Computed values

monoclinic Mg2NbO3 [C2/m] by r2SCAN -> K0 204 GPa
ZrSc7As4 [I-42m] by PET-OMat-S (machine-learned potential) -> K0 86 GPa
IrAuSn4 [P4/mmm] by PET-OMat-S (machine-learned potential) -> K0 78 GPa
tetragonal Ru4Zn2SnGe [P4/mmm] by PBEsol -> K0 218 GPa
tetragonal ZrPtAg [I4mm] by PBEsol -> K0 164 GPa
Li2ThGeSe2S2 [P2/m] by PET-MAD-S 1.6 (machine-learned potential) -> K0 42 GPa
trigonal BaInAs [P3m1] by PBEsol -> K0 36 GPa
IrRhCu2 [P4mm] by PET-OMat-S (machine-learned potential) -> K0 194 GPa
Ta4VCN4 [P3m1] by MACE-MPA-0 (machine-learned potential) -> K0 339 GPa
Ca5S4Se [C2/m] by PET-OMat-S (machine-learned potential) -> K0 52 GPa
InAsS4 [I-4] by LDA -> K0 27 GPa
hexagonal Ta2SiC [P63/mmc] by PBEsol -> K0 238 GPa
orthorhombic TaSe2F [Imma] by SevenNet-0 (machine-learned potential) -> K0 62 GPa
monoclinic RbKTe5 [Cm] by PET-OMat-S (machine-learned potential) -> K0 12 GPa
orthorhombic Ta2O5 [Cmmm], under 3 GPa by PBEsol -> K0 243 GPa
monoclinic NiP2 [P21/c] by PBEsol -> K0 135 GPa
Pd2Al3Sn [Pn-3m] by HSE06 -> K0 116 GPa
AgCuSb [F-43m] by BEEF-vdW -> K0 68 GPa
tetragonal MnAg2 [P4/nmm] by r2SCAN (remark: not the ground state) -> K0 69 GPa
monoclinic Zr6AlGa2C3 [C2/m] by PET-OMAD-S (machine-learned potential) -> K0 118 GPa
tetragonal Al5As4Sb [I-4] by PBEsol -> K0 68 GPa
orthorhombic Cd2ZnSeTe2 [Cmc21] by Stillinger-Weber (force field) -> K0 53 GPa
tetragonal Ni5GeAl [P4/mmm] by PET-OMat-S (machine-learned potential) -> K0 152 GPa
monoclinic NaAuP2 [Cm] by PBEsol -> K0 35 GPa
tetragonal BeSiBi2 [I-42d] by PBEsol -> K0 52 GPa
rhombohedral Ca2CoPt3 [R-3m] by PET-OMat-S (machine-learned potential) (remark: not the ground state) -> K0 113 GPa
MoPt2Ag [P4/mmm] by SevenNet-l3i5 (machine-learned potential) -> K0 179 GPa
tetragonal LaRh2Si2N [I4/mmm] by HSE06 -> K0 183 GPa
monoclinic CuHg2GaTe4 [Cm] by MACE-MPA-0 (machine-learned potential) -> K0 37 GPa
monoclinic ZrSnS2Se2 [Cm] by rVV10 -> K0 26 GPa
tetragonal Ga4SiGeTe2 [I-4] by PET-OMat-S (machine-learned potential) -> K0 44 GPa
Rb2YScSe4 [P2/m] by PBEsol -> K0 41 GPa